1. clean (0001) surface of β-Si$_{3}$N$_{4}$, Cl atom (in Cl2HSi; bonded to Si) of reacted SiHCl3 (split into Cl2HSi (on N and Si) and Cl (on Si)), surface coverage 0.67 nm⁻²: r2SCAN ΔSCF on r2SCAN+rVV10 geometries (remark: not checked against measurements; the surface is metastable, as it has a lower form; other products may be lower) E$_{B}$(Cl 2p3/2) − E$_{B}$(Cl 2p3/2, Cl bonded to Si in SiHCl$_{3}$ gas) -0.55 eV, Cl 2p3/2 BE shift, initial-state part (reference: Cl bonded to Si in gas-phase SiHCl$_{3}$) 0.69 eV, final-state contribution to the Cl 2p3/2 core-level shift relative to Cl bonded to Si in gas-phase SiHCl$_{3}$ -1.24 eV
2. fluorinated anatase TiO$_{2}$(101) carrying 5.2 on-top (terminal) and 5.2 bridging F per square nanometre, etch step *TiF2 + HF(g) → *TiF2-F + H (on 1 O) (HF splitting its H-F bond), cell area 1.16 nm²: HSE06-D3(BJ)//r2SCAN+rVV10 theoretical pre-reaction bandgap of the thin slab with surface states 4.07 eV, slab valence band maximum (VBM) including surface states, relative to vacuum, before reaction -10.55 eV, lowest unoccupied level of the slab relative to the vacuum level before reaction -6.48 eV, theoretical transition-state bandgap of the thin slab with surface states 4.06 eV, theoretical bandgap of the thin slab with surface states in the adsorbed-product configuration 4.06 eV
3. Ge_Ta in a-Ir$_{45}$Ta$_{55}$, site-averaged: PBEsol on r2SCAN geometries (remark: the same calculation in r2SCAN missed its lab check; a learned potential made the glass; some hops end in hardly any well; only 2 sites gave a value; sites were chosen for an easy hop of the host's atom) ΔQ relative to Ta self-diffusion (ΔE$_{m}$ − E$_{b}$, vacancy mechanism, E$_{b}$ > 0 for attraction) 0.12 eV
4. amorphous In-Ga-O with In:Ga = 1:5, O atom (bonded to 4 Ga at 1.91 to 2.07 Å), no defects, quench #7: r2SCAN with semicore states (remark: such values missed their lab check; a learned potential made the glass) C_Q (e²qQ/h) of ¹⁷O 2.98 MHz
5. Al on Zr's site near the interface of amorphous ZrO2 on amorphous Al2O3, 0.7 Å into the amorphous ZrO2 from interface 1, at a site bonded to 7 O, Fermi level at the VBM of amorphous ZrO2, against fcc Al and hcp Zr: r2SCAN meta-GGA (remark: one site in one model; not converged with the cell's size; not checked against measurements) formation energy for a defect charge of 0 3.53 eV
6. glassy InGaZnO$_{4}$, reaction Ga-O + NH3 → Ga-NH2 + H-O of one molecule with one Ga-O bond, single site chosen for a low-energy product: bond length 1.85 Å, Ga under attack bound to 5 O, departing O bound to 1 Ga and 2 In with angles of 97° and 150° to that bond: r2SCAN+rVV10 (remark: a learned potential made the glass; the attacked bond doesn't fully break) theoretical transition-state band gap at Γ 1.50 eV, theoretical zone-center band gap of the reacted supercell 1.50 eV
7. In segregated at the Σ5 (210)[001] symmetric tilt grain boundary in fcc Rh, solute on the Rh site 1.9 Å away from the interface plane, boundary area of 0.81 nm² per solute atom: r2SCAN meta-GGA (remark: this method missed its lab check) solute binding energy relative to a substitutional site in bulk Rh, negative if bound -0.51 eV
8. clean Pd(111) surface after uptake of 30.5 F atoms/nm², removal of one surface atom as Pd(g), 0.79 nm² supercell: r2SCAN+rVV10 (remark: not checked against measurements; a rebuilt layer, which a real surface needn't reach; an upper bound; its electronic state is in doubt) E$_{rem}$, lowest value among the sites found, any ligands sourced from the surface 4.34 eV
9. aqueous intermediate for Si-O bond scission in the low-k SiCOH cluster model Si(CH$_{3}$)(OH)$_{2}$-OSiH$_{3}$ by OH⁻, no further explicit waters, etchant at 1 mol/L, associative path; at this point: adduct: B3LYP-D4/C-PCM interatomic distance r(Si-O) for the bond to the departing group 1.820 Å
10. A-type La$_{2}$O$_{3}$, (Al$_{\mathrm{La}}$–V$_{\mathrm{O}}$) defect complex, charge -1, spin 1/2, on the O site with 4 La at a mean 2.39 Å, about Cs symmetry, nucleus: La with 6 O at 2.35 to 2.86 Å, 3.83 Å from the atom with the most spin: HSE06 hybrid DFT (remark: hardly checked against measurements for such a metal; the orbital term is left out, and may be large; the isotropic part lacks core polarization) principal ¹³⁹La hyperfine coupling of smallest magnitude 117 MHz, intermediate-magnitude principal value of the ¹³⁹La hyperfine tensor 126 MHz, eigenvalue of the ¹³⁹La hyperfine interaction tensor with the largest absolute value 139 MHz
11. Hf-O bond-breaking step in wet etching of HfO$_{2}$ (modeled by the Hf(OH)$_{3}$-OHf(OH)$_{3}$ cluster) by liquid water, neat H₂O, hydrolytic route, 4 added explicit H₂O: PBE0-D3(BJ)/SMD//B3LYP-D4 (remark: this method missed its lab check; includes the metal's uptake of water; the metal may hold too few waters; forms with a further bridge, which can be much lower, were left out) Gibbs free energy of the reactant complex relative to the separated reactants at 25 °C -90.1 kJ/mol, ΔG$_{TS}$ relative to the free reactants for Hf–O bond scission at 25 °C -30.2 kJ/mol, ΔG$_{PC}$ relative to isolated reactants (T = 25 °C) -63.1 kJ/mol
12. monoclinic HfO$_{2}$, (Nb$_{\mathrm{Hf}}$–V$_{\mathrm{O}}$) defect complex, charge +2, spin 1/2, on the O site with 3 Hf at a mean 2.08 Å, about C1 symmetry, nucleus: O with 1 Nb at 2.02 Å and 3 Hf at 2.17 to 2.30 Å, 2.02 Å from the atom with the most spin: DD-PBE0 on HSE06 geometries isotropic part of the ¹⁷O hyperfine tensor -8.44 MHz, ¹⁷O dipolar hyperfine coupling T (A∥ = a$_{iso}$ + 2T) -3.50 MHz, ¹⁷O nuclear quadrupole coupling e²Qq/h 1.50 MHz, site spin magnetisation (Voronoi-cell integration) 0.024 electrons
13. OH-terminated α-cristobalite SiO$_{2}$(101) with 4.9 single Si-OH groups per nm², band of the symmetric Mo-Cl stretch of Cl bonded to Mo (one mode per cell) at the reacting site before the step O-MoCl4* + AlMe3 → O-MoMeCl3* + AlMe2Cl (earlier: MoCl5 binds at O-H and loses Cl as HCl), 1.6 nm² surface cell: DFT (PBEsol) (remark: such values missed their lab check in r2SCAN+rVV10) harm. freq. 404 cm-1
14. InP:Hg (F-43m, N_Hg = 6.1×10²⁰ cm⁻³, 3.12% of In sites), periodically arranged neutral impurities, cell dimensions from r2SCAN+rVV10 for the undoped crystal, no spin-orbit interaction: r2SCAN meta-GGA (remark: not checked against measurements) energy shift of the top of the valence band on doping, with the cores of the host atoms lined up 0.116 eV, spectral weight retained by the valence band edge 93 %, Hg share of the VB edge 3.9 %, shift of the conduction band minimum on doping, referenced to the host atomic cores 0.034 eV, unfolded spectral weight of the conduction band minimum 100 %, CBM weight on Hg 1.0 %
15. amorphous In-Zn-O with In:Zn = 1:5, Zn atom (bonded to 4 O; 3.22 Å from the defect) at an O vacancy with one H 2.6 Å away (charge +1; as H on metal; the missing O was bonded to 1 In and 3 Zn; the metals nearest to the vacant site are Zn at 2.4 Å, Zn at 2.6 Å, Zn at 2.7 Å, In at 2.9 Å and Zn at 3.1 Å): r2SCAN meta-GGA (remark: not checked against measurements; a learned potential made the glass; includes a lasting rearrangement of the glass; without the cell's charged background, about 0.2 eV higher per unit of positive charge; with the core hole its sign may differ) Zn 1s XPS binding energy shift (initial-state approximation) referenced to the mean of all Zn sites in the defect-free film 0.18 eV, defect-induced initial-state shift in the Zn 1s binding energy of the same atom 0.21 eV
16. V_Si defect in the near-interface region of SiO$_{2}$-on-Si$_{0.75}$Ge$_{0.25}$(001) with Si$_{0.75}$Ge$_{0.25}$ pseudomorphically strained to Si, at a depth of 5.0 Å in the Si$_{0.75}$Ge$_{0.25}$ from interface 1, with 1 Ge + 3 Si as nearest neighbors: TASK (remark: one site in one model; a nearby site is lower; a lower state of another sort isn't counted; not converged with the cell's size; the same calculation in HSE06 missed its lab check) defect effective U parameter centered on charge state 0 0.26 eV, defect effective U parameter centered on charge state -1 0.47 eV
17. rock-salt MgO, point defect O$_{\mathrm{i}}$, charge +1, C2h symmetry, atom: the defect's O, with 1 O and 3 Mg as neighbours: r2SCAN meta-GGA on-site force constant along the stiffest axis (all other atoms fixed) 38.5 eV/Å², on-site IFC (intermediate axis, other atoms fixed) 13.1 eV/Å², lowest eigenvalue of the single-atom Hessian (all other atoms frozen) 8.67 eV/Å²
18. otherwise clean silicon (001)-(2×1) surface whose top atomic layer is germanium, reaction Ge2H5* → GeH2* + GeH3* (decomposition of an adsorbed fragment; the group's GeH3 moves to a surface Ge atom that is three or more bonds from its site, and its Ge atom bonds to a surface Ge atom that is bonded to its site) at the two atoms of one dimer (Ge-Ge2H5 and Ge-H), 2.36 nm² supercell: transition-state theory on RPBE//r2SCAN+rVV10 (remark: r2SCAN+rVV10 missed its lab check on barriers; a lower path may exist; other bonds change too; the reference surface relaxed to a lower form) log10(k/s⁻¹) at 400 °C -1.4
19. wurtzite GaN [P63mc], Al on Ga's site next to B on Ga's site, charge +1, spin 1/2, about Cs symmetry, nucleus: N with 1 Al at 1.89 Å and 3 Ga at 1.95 to 1.96 Å, 2.89 Å from the atom with the most spin: HSE06 hybrid DFT nitrogen-14 hyperfine interaction tensor eigenvalue closest to zero 2.04 MHz, ¹⁴N principal hyperfine coupling constant (middle by magnitude) 2.07 MHz, largest-magnitude principal value of the ¹⁴N hyperfine tensor 9.24 MHz, core spin-polarisation contribution to the ¹⁴N Fermi contact term -2.23 MHz
20. amorphous InGaZnO_x (In/Ga/Zn molar ratio 2/3/1), O atom (bonded to 2 Ga; 1.59 Å from the defect) at interstitial H (charge +1; as a hydroxyl; nearest metals Ga at 2.5 Å, In at 2.6 Å, Zn at 2.7 Å, In at 2.8 Å and Ga at 2.8 Å): r2SCAN meta-GGA (remark: such values missed their lab check; a learned potential made the glass) C_Q (e²qQ/h) of ¹⁷O 3.81 MHz, quadrupolar asymmetry 0.74
21. adsorbate-free Cu(111), reaction Cl* + SiH3* → SiH3Cl (ligand's removal by a reducing agent's fragment; following SiH3Cl → SiH3* + Cl*; the grafted Si is bonded to three Cu of the surface), 0.88 nm² supercell: RPBE//r2SCAN+rVV10 (remark: not checked against measurements; a higher saddle may lie on the way; a lower path may exist) effective energy barrier including the desorption step (largest climb from any state to any later state) 0.91 eV
22. polar orthorhombic (Pca21) ZrO2 with Tm on 6.25% of the cation sites and compensating vacancies on 1.56% of the O sites, stress-free, one quasi-random Zr30Tm2O63 cell, uniform polarization reversal with oxygen crossing the cation planes, through Pbcm: HSE06 on r2SCAN+rVV10 geometries (remark: 4f levels left out) theoretical band gap E$_{g}$ (at the transition state) 4.58 eV
23. one Re adatom on unpassivated Si(100) with buckled Si–Si dimers in a p(2×2) arrangement, reacted surface configurations included: DFT (PBEsol) (remark: the same calculation in r2SCAN+rVV10 missed its lab check; an atom lies within the surface; it reacts with the surface, and a lower structure may well be missing) energy required to remove the adatom from the surface to vacuum as a free atom 8.96 eV
24. amorphous Ga2O3, O atom (bonded to 3 Ga; 2.87 Å from the defect) at interstitial H (charge -1; as H on metal; nearest metals Ga at 1.5 Å, Ga at 2.5 Å, Ga at 2.8 Å, Ga at 3.0 Å and Ga at 3.2 Å): LAK on r2SCAN geometries (remark: such values missed their lab check; a learned potential made the glass; usually not the lowest form at this charge; includes a lasting rearrangement of the glass; the sign means little, as η is near 1) C_Q (e²qQ/h) of ¹⁷O -3.26 MHz
25. Ge dangling bond backed by two Ge atoms and one Si atom near the interface of SiO$_{2}$ on Si$_{0.25}$Ge$_{0.75}$(001) at its own lattice constant, 0.5 Å into the Si0.25Ge0.75 from interface 2, total charge 0, reaction: Ge• + H2O → Ge-OH + H: RPBE (remark: one path at one site in one model; the released atom ends up bonded, not free; an end point may not be fully relaxed; the path dips below its end; not checked against measurements) E$_{FS}$ − E(DB⁰) − E(H$_{2}$O, gas) 1.77 eV
26. α-Al$_{2}$O$_{3}$, (Ca$_{\mathrm{Al}}$–V$_{\mathrm{O}}$) defect complex, global-minimum configuration found for each charge state: DD-r2SCAN (remark: not checked against measurements) V$_{rel}$ (q = -1, E$_{F}$ = VBM) 9.5 Å^3, Ω$_{rel}$ for q = -1 with E$_{F}$ at the conduction-band minimum 1.4 Å^3, slope of defect formation energy vs. (001) biaxial tensile strain, charge state -1, Fermi level at VBM -411 meV/%, dE_f/dε for uniaxial stress ∥ [100] (ε > 0 in tension, q = -1, E$_{F}$ = E$_{VBM}$, min. over orientations) -147 meV/%, max. dE_f/dε over orientations (uniaxial stress ∥ [100], tensile ε > 0, q = -1, E$_{F}$ = E$_{VBM}$) -140 meV/%
27. splitting of N$_{2}$H$_{4}$* into 2 NH$_{2}$* on the molybdenum (110) facet bearing an acetylacetonate (acac) adlayer of 2.3 ligands per nm², 1.75 nm² cell, acac: acetylacetonate: harmonic transition-state theory on optB88-vdW//rev-vdW-DF2 (remark: the same calculation in rev-vdW-DF2 missed its lab check on clean surfaces' barriers; the layer has a lower arrangement that the search missed; any barrier to entering the layer is left out) log10 γ (reaction probability per gas-phase collision with the surface, no blocking by the layer, 300 °C) 0.0
28. NbAl$_{3}$ [I4/mmm, No. 139], diffusion of interstitial boron, at the highest-energy saddle point for 3D diffusion, B coordinated by 3 Al and 1 Nb: r2SCAN meta-GGA closest B-Al contact 1.93 Å, closest B-Nb contact 2.00 Å, distance between the B atom and the closest Al site of the perfect lattice 1.27 Å, jump length of B 2.87 Å
29. S in place of one Ru atom in the top plane of the Al/Ru-terminated RuAl(110) surface, S relaxes off the site: rev-vdW-DF2 (remark: this method missed its lab check on pure metals; metastable, as the impurity lies lower away from the site) energy to replace one ruthenium atom with sulfur, using gaseous H$_{2}$S minus H$_{2}$ as the source and solid ruthenium as the sink -1.28 eV, segregation energy ΔE$_{seg}$ referenced to a like site 4.2 Å beneath the surface (negative values favour this site) -2.51 eV
30. TaC [Fm-3m, No. 225], point defect Pd$_{\mathrm{Ta}}$, chemical-potential range limited by precipitation of the pure elements or by vacancies forming spontaneously, without other compounds as competing phases: PBEsol on r2SCAN geometries (remark: not checked against measurements) heat of solution of bulk palladium at the Ta-rich limit 3.86 eV, heat of solution of bulk palladium at the C-rich limit 3.43 eV
31. CH3CH2I adsorbed on Ru(0001) precovered with 2.9 tmm per nm², 1.02 nm² cell, tmm: trimethylenemethane: rev-vdW-DF2 (remark: this method missed its lab check on clean surfaces; it binds differently on the clean surface) change in E$_{ads}$ with respect to the pristine surface (positive = less strongly bound) 1.08 eV
32. hydroxylated monoclinic ZrO2(-111), with 2.3 terminal OH, 2.3 bridging OH and 2.3 H2O per nm², reaction O-H* + SiH(NMe2)3 → O-SiH(NMe2)2* + HNMe2 (first ligand exchange), 1.33 nm² cell: r2SCAN+rVV10 Si-O bond length of the newly formed bond in the product 1.62 Å